Computed values

1. α-cristobalite SiO2(101) with 4.9 single silanols per nm², band of the O-H stretch of OH bonded to Zr (the 3rd highest in wavenumber of 3 such; one mode per cell) at the reacting site before the step Zr-O-H* + HfCl4 → Zr-O-HfCl3* + HCl (earlier: ZrCl4 binds at O-H and loses Cl as HCl, then H2O replaces the grafted group's Cl with OH, releasing HCl (three times)), 1.6 nm² cell: rev-vdW-DF2 (remark: not checked against measurements) infrared intensity I⊥ (per cell, field perpendicular to the surface plane) 16 km/mol